{"compound": "lanthanum-doped Hf₀.₅Zr₀.₅O₂, monoclinic P21/c polymorph, 6.25% cation-site substitution, 1.56% of O sites vacant as compensation", "system": "lattice-matched to the polar phase's (111) plane under +3% biaxial strain, own minimum-energy orientation, cation disorder from a single Hf₁₅Zr₁₅La₂O₆₃ SQS", "method": "HSE06 on r²SCAN+rVV10 geometries", "remark": "not checked against measurements", "calculated VBM–CBM gap (counting any defect levels) [eV]": 5.1}
{"compound": "lithium- and silicon-codoped wurtzite AlN, with 12.5% and 25% of cation sites occupied, respectively", "system": "zero stress, one Al₃₀Si₁₂Li₆N₄₈ special quasirandom structure (SQS)", "method": "HSE06", "remark": "this method missed its lab check", "calculated VBM–CBM gap (counting any defect levels) [eV]": 3.8}